When ScZrSi2Sb2 in P4mm is calculated with optB86b-vdW, the density of states within about 0.2 eV of the Fermi energy is 0.463 states/eV per atom.
We ran r²SCAN on Ca₃MgCu₂ in P4/mmm and found that its density of states within about 0.2 eV of the Fermi energy is 0.788 states/eV per atom.
When NiSi in Fm3̄m is calculated with DFT-LDA, the density of states within about 0.2 eV of the Fermi energy is 0.571 states/eV per atom and the mean carrier speed at the Fermi energy is 8.135 10⁵ m/s.
When ScHfZr₂ in Cmmm is calculated with WC, the density of states within about 0.2 eV of the Fermi energy is 1.426 states/eV per atom and the mean carrier speed at the Fermi energy is 3.614 10⁵ m/s.
We ran GGA-PBEsol on ZrAuGe₂ in P4/mmm (remark: doubtful: the k-mesh, or the interpolation on it, may be too coarse) and found that its density of states within about 0.2 eV of the Fermi energy is 0.414 states/eV per atom.
When WCu₂ in P6/mmm (in the unit cell of TiCu₂) is calculated with BEEF-vdW, the density of states within about 0.2 eV of the Fermi energy is 1.020 states/eV per atom.
When SrFeGe in P4/nmm is calculated with AM05 (remark: not the ground state), the density of states within about 0.2 eV of the Fermi energy is 0.917 states/eV per atom, the spin polarization near EF is -57.67 % and the maximum local spin moment is 1.452 Bohr magnetons.
When SrMn₂H₆ in P6/mmm is calculated with HSE, the density of states within about 0.2 eV of the Fermi energy is 0.110 states/eV per atom, the spin polarization near EF is -65.95 %, the G_VRH is 24.67 GPa, the E_VRH is 63.44 GPa, the maximum local spin moment is 3.457 Bohr magnetons and the Poisson's ratio from the Hill-averaged bulk and shear moduli is 0.286.
We ran LAK on Pb₄CGe₃ in P4̄m2 ((001) plane strained biaxially by -1.5%) and found that its density of states within about 0.2 eV of the Fermi energy is 0.214 states/eV per atom.
We ran HSE12s on NiPdZn₂As₂ in P4̄m2 (+0.75% strain applied along the [100] axis) and found that its density of states within about 0.2 eV of the Fermi energy is 0.218 states/eV per atom, its energy relative to the unstrained structure is 0.216 meV per atom and its uniaxial stress (tension positive) is 0.652 GPa.
When Ti₂Al in P6̄2m is calculated with BLYP, the density of states within about 0.2 eV of the Fermi energy is 0.776 states/eV per atom.
When V₃Se₂ in I4/mmm (in the unit cell of Nb₃Se₂) is calculated with rVV10, the density of states within about 0.2 eV of the Fermi energy is 1.076 states/eV per atom.
We ran r2SCAN+rVV10 on Fe₂Co in P3̄m1 ((0001) in-plane biaxial strain of +3%, no out-of-plane cell relaxation) and found that its density of states within about 0.2 eV of the Fermi energy is 0.382 states/eV per atom, its spin polarization near EF is -32.09 % and its maximum local spin moment is 3.009 Bohr magnetons.
When Fe₃Zn in Pm3̄m is calculated with r²SCAN, the density of states within about 0.2 eV of the Fermi energy is 0.723 states/eV per atom, the mean carrier speed at the Fermi energy is 2.708 10⁵ m/s, the spin polarization near EF is -74.83 % and the maximum local spin moment is 2.738 Bohr magnetons.
We ran DFT-LDA on Tl2Se in P-3m1 (on the lattice of In2Se) and found that its density of states within about 0.2 eV of the Fermi energy is 0.204 states/eV per atom.
We ran r2SCAN+rVV10 on Ti₂GaN in R3̄m (shear strain of +0.75% between the [11̄00] and [0001] directions) and found that its density of states within about 0.2 eV of the Fermi energy is 0.395 states/eV per atom, its mean carrier speed at the Fermi energy is 3.622 10⁵ m/s, its energy relative to the unstrained structure is 0.236 meV per atom and its σ_shear is 0.793 GPa.
When Hf₂WCu in P4/mmm is calculated with GGA-PBEsol, the density of states within about 0.2 eV of the Fermi energy is 0.874 states/eV per atom, the mean carrier speed at the Fermi energy is 4.045 10⁵ m/s, the G_VRH is 60.37 GPa, the E_VRH is 160.3 GPa, the C11 is 235.4 GPa and the C12 is 142.2 GPa.
When Ti₃InN in Cmmm is calculated with DFT-LDA, the density of states within about 0.2 eV of the Fermi energy is 0.707 states/eV per atom.
When Ta₃Ir₄Cu in Pmmm is calculated with GGA-PBEsol, the density of states within about 0.2 eV of the Fermi energy is 0.775 states/eV per atom, the G_VRH is 105.3 GPa, the E_VRH is 281.9 GPa, the Poisson's ratio from the Hill-averaged bulk and shear moduli is 0.338, the longitudinal wave speed cL in a polycrystal is 4.754 km s⁻¹ and the transverse wave speed cT in a polycrystalline solid is 2.350 km s⁻¹.
We ran r²SCAN on Zr₂Zn₂Ag₂InAl in P4̄m2 and found that its density of states within about 0.2 eV of the Fermi energy is 0.357 states/eV per atom.
When GeSSe in P2₁/m is calculated with PBEsol+SOC, the density of states within about 0.2 eV of the Fermi energy is 0.112 states/eV per atom.
When CsCl-type IrAl ((110) in-plane biaxial strain of +2.25%, no out-of-plane cell relaxation) is calculated with HSE, the density of states within about 0.2 eV of the Fermi energy is 0.163 states/eV per atom, the mean carrier speed at the Fermi energy is 4.433 10⁵ m/s, the energy relative to the unstrained structure is 23.88 meV per atom and the average in-plane stress (tensile positive) is 12.04 GPa.
When Ir₂Hg₅ in C2/m (in the unit cell of Ir₂Ag₅) is calculated with GGA-PBEsol, the density of states within about 0.2 eV of the Fermi energy is 0.552 states/eV per atom.
We ran HSE on VPbO₂ in R3̄m (+1% strain applied along the [112̄0] axis) (remark: doubtful: the cells may be in different spin or electronic states, so their differences needn't come from the stated change) and found that its density of states within about 0.2 eV of the Fermi energy is 0.100 states/eV per atom, its spin polarization near EF is 24.72 %, its energy relative to the unstrained structure is -5.918 meV per atom and its uniaxial stress (tension positive) is -1.216 GPa.